Calculated properties

With r²SCAN, we obtain for BaCaHfO4 in Cmcm a m_e* of 1.42 m_e.

With HSE06 with spin-orbit coupling where it matters, over all directions, we obtain for AcKS2 in R-3m, rhombohedral (carriers: electrons) a m_e* of 0.60 m_e.